Calculated properties

compound, system, method, remark, result
bare α-Al2O3(0001), "ordered monolayer of the phosphonic acid C12H24F3O3P (R-PO(OH)2 → RPO3H* + H*, R = 12,12,12-trifluorododecyl, H* on a surface anion)", r2SCAN+rVV10 on rev-vdW-DF2 geometries, "this kind of calculation missed its lab check; at one density or more, includes a rearrangement of the surface; at one density or more, protons moved, so the layer isn't quite the equation's product", "energetically most favorable coverage on a per-molecule basis (out of 2.56, 3.41 and 3.83) 2.56 molecules/nm²"
(111) face of bare copper, "ordered monolayer of the phosphonic acid C12H11O3P (R-PO(OH)2 → RPO3H* + ½ H2, R = biphenyl-4-yl)", BEEF-vdW on rev-vdW-DF2 geometries, this kind of calculation missed its lab check, "energetically most favorable coverage on a per-molecule basis (out of 3.64, 4.55 and 5.21) 3.64 molecules/nm²"
bare TiN(100), "ordered monolayer of the phosphonic acid C10H6F17O3P (R-PO(OH)2 → RPO3* + H2, R = 1H,1H,2H,2H-perfluorodecyl)", r2SCAN+rVV10 on rev-vdW-DF2 geometries, this kind of calculation missed its lab check, "energetically most favorable coverage on a per-molecule basis (out of 2.8, 3.2 and 3.74) 3.20 molecules/nm²"
bare monoclinic HfO2(-111), "ordered monolayer of the alcohol C4H10O (R-OH → RO* + H*, R = butyl, H* on a surface anion)", r2SCAN+rVV10 on rev-vdW-DF2 geometries, "this kind of calculation missed its lab check; at one density or more, protons moved, so the layer isn't quite the equation's product", "surface density that minimises the energy per molecule, of the two values 2.29 and 4.58 2.29 molecules/nm²"
(110) face of bare molybdenum, "ordered monolayer of the carboxylic acid C9H18O2 (R-COOH → RCOO* + ½ H2, R = octyl)", r2SCAN+rVV10 on rev-vdW-DF2 geometries, "this kind of calculation missed its lab check; at one density or more, a carboxylate has bent over, and binds through its carbon too", "energetically most favorable coverage on a per-molecule basis (out of 3.58, 4.09 and 4.77) 3.58 molecules/nm²"
(110) face of bare tungsten, "ordered monolayer of the phosphonic acid C6H7O3P (R-PO(OH)2 → RPO3H* + ½ H2, R = phenyl)", rev-vdW-DF2, this kind of calculation missed its lab check, "energetically most favorable coverage on a per-molecule basis (out of 3.54, 4.04 and 4.72) 4.72 molecules/nm²"
"WO3(001) (monoclinic, clean surface)", "ordered monolayer of the sulfonic acid C8H18O3S (R-SO3H → RSO3* + H*, R = octyl, H* on a surface anion)", BEEF-vdW on rev-vdW-DF2 geometries, "this kind of calculation missed its lab check; at one density or more, protons moved, so the layer isn't quite the equation's product", "surface density that minimises the energy per molecule, of the two values 1.84 and 3.69 1.84 molecules/nm²"
α-quartz SiO2(0001) with 9.7 geminal silanols per nm², "ordered monolayer of the aminosilane C6H17NSi (O-H* + R-SiMe2(NMe2) → O-SiMe2R* + HNMe2, R = ethyl)", BEEF-vdW on rev-vdW-DF2 geometries, this kind of calculation missed its lab check, "energetically most favorable coverage on a per-molecule basis (out of 1.95, 2.44 and 3.25) 1.95 molecules/nm²"
adsorbate-free Cu2O(111), "ordered monolayer of the phosphonic acid C11H26NO3P (R-PO(OH)2 → RPO3H* + H*, R = 11-aminoundecyl, H* on a surface anion)", r2SCAN+rVV10 on rev-vdW-DF2 geometries, "this kind of calculation missed its lab check; a non-stoichiometric surface may be more stable; at one density or more, not every molecule is bonded to the surface; at one density or more, protons moved, so the layer isn't quite the equation's product; at one density or more, includes a rearrangement of the surface", "surface density that minimises the energy per molecule, of the two values 3.23 and 4.84 3.23 molecules/nm²"
Si(111) with a full monolayer of atomic H in atop positions, "ordered monolayer of the alkene C14H28 (Si-H* + R-CH=CH2 → Si-CH2CH2R*, R = dodecyl)", BEEF-vdW on rev-vdW-DF2 geometries, this kind of calculation missed its lab check, "energetically most favorable coverage on a per-molecule basis (out of 3.13, 3.91 and 5.21) 3.13 molecules/nm²"
"ZrO2(-111) (monoclinic, clean surface)", "ordered monolayer of the phosphonic acid C2H7O3P (R-PO(OH)2 → RPO3H* + H*, R = ethyl, H* on a surface anion)", optB88-vdW on rev-vdW-DF2 geometries, "this kind of calculation missed its lab check; at one density or more, a proton has passed between the heads, so the equation gives their average form; at one density or more, protons moved, so the layer isn't quite the equation's product", "surface density that minimises the energy per molecule, of the two values 2.25 and 4.51 2.25 molecules/nm²"
bare rutile TiO2(110), "ordered monolayer of the thiol C18H38S (R-SH → RS* + H*, R = octadecyl, H* on a surface anion)", optB88-vdW on rev-vdW-DF2 geometries, "this kind of calculation missed its lab check; sensitive to the slab's thickness; at one density or more, not every molecule is bonded to the surface; at one density or more, protons moved, so the layer isn't quite the equation's product", "energetically most favorable coverage on a per-molecule basis (out of 2.61, 3.49 and 5.23) 3.49 molecules/nm²"